Simulation summary

| formula | case | functional | mean length of its O-Zn bonds to the surface (before the kick) [Å] | Bader charge of the kicked O (before the kick) [e] | mean Bader charge of the Zn bonded to it (before the kick) [e] |
|---|---|---|---|---|---|
| rearranged form of fluorinated wurtzite ZnO(10-10), with F | recoil ejection of O from the surface, kick along the outward normal to the O atom, which has 4 O-Zn bonds to the surface and lies 1.75 Å below the highest atom, 1.34 nm² cell at 0 K | r2SCAN | 1.99 | -1.25 | 1.35 |